## dissociative attachment of a free electron to RuF2(OH) (gas phase, products RuF(OH)⁻ and F)
CCSD(T)//ωB97X-D3(BJ) results
remark: not checked against measurements
0 K thermochemical threshold energy: 1.67 eV

## gas-phase dissociative electron attachment e⁻ + Mn(MeCp)(CO)2 → Mn(CO)2 + MeCp⁻
PBE0-D3(BJ)//ωB97X-D3(BJ) results
remark: not checked against measurements; a ground state's spin is unsure
0 K thermochemical threshold energy: 1.76 eV

## the gas-phase dissociative electron attachment e⁻ + SnH2I → SnH2⁻ + I
ωB97M-V//ωB97X-D3(BJ) results
remark: not checked against measurements
0 K thermochemical threshold energy: 0.50 eV

## neutral loss of O2CH on electron ionization of gaseous Al(O2CH)2 (products: Al(O2CH)⁺ + O2CH + 2 e⁻)
CCSD(T)//ωB97X-D3(BJ) results
remark: not checked against measurements
0 K thermochemical threshold energy: 12.29 eV

## gas-phase reaction e + ScOBr → ScBr + O⁺ + 2e
ωB97M-V//ωB97X-D3(BJ) results
remark: not checked against measurements; a ground state's spin is unsure
0 K thermochemical threshold energy: 20.84 eV

## dissociative attachment of a free electron to CF3Br (gas phase, products CF3⁻ and Br)
CCSD(T)//ωB97X-D3(BJ) results
remark: not checked against measurements
0 K thermochemical threshold energy: 1.19 eV

## gas-phase ion-pair formation e⁻ + Ta(NEt2)2 → Ta(NEt2)⁻ + NEt2⁺ (rearranged) + e⁻
B2GP-PLYP-D3(BJ)//ωB97X-D3(BJ) results
remark: not checked against measurements
0 K thermochemical threshold energy: 9.12 eV

## gas-phase dissociative ionization e⁻ + SiH(OEt)2 → SiH(OEt)⁺ + OEt + 2 e⁻
ωB97M-V//ωB97X-D3(BJ) results
remark: not checked against measurements; a structure keeps a stray imaginary mode
0 K thermochemical threshold energy: 11.41 eV

## the gas-phase dissociative electron attachment e⁻ + Ti(NCO)(OMe)3 → Ti(OMe)3 + NCO⁻
r2SCAN-D4//ωB97X-D3(BJ) results
remark: not checked against measurements
0 K thermochemical threshold energy: 1.17 eV

## dissociative ionization of gaseous YS by electron impact to give Y + S⁺ + 2 e⁻
r2SCAN-D4//ωB97X-D3(BJ) results
remark: not checked against measurements; an atom's spin-orbit lowering may be too small
0 K thermochemical threshold energy: 15.94 eV

## TiHF + F⁻ channel of DEA to gaseous TiHF2
CCSD(T)//ωB97X-D3(BJ) results
remark: not checked against measurements
0 K thermochemical threshold energy: 3.20 eV

## the gas-phase dissociative electron attachment e⁻ + SnMe2 → SnMe⁻ + CH3
CCSD(T)//ωB97X-D3(BJ) results
remark: not checked against measurements
0 K thermochemical threshold energy: 1.44 eV

## gas-phase reaction e + RuI2 → RuI + I⁺ + 2e
r2SCAN-D4//ωB97X-D3(BJ) results
remark: not checked against measurements; includes a large, rough spin-orbit shift
0 K thermochemical threshold energy: 13.37 eV

## gas-phase reaction e + MoOF4 → MoF4 + O⁺ + 2e
r2SCAN-D4//ωB97X-D3(BJ) results
remark: not checked against measurements
0 K thermochemical threshold energy: 20.00 eV

## gas-phase dissociative ionization e⁻ + ZnMe(NMe2) → Zn(NMe2)⁺ + CH3 + 2 e⁻
CCSD(T)//ωB97X-D3(BJ) results
remark: not checked against measurements
0 K thermochemical threshold energy: 10.71 eV

## gas-phase dissociative ionization e⁻ + SnF4(NMe3) → SnF4⁺ + NMe3 + 2 e⁻
r2SCAN-D4//ωB97X-D3(BJ) results
remark: not checked against measurements
0 K thermochemical threshold energy: 15.14 eV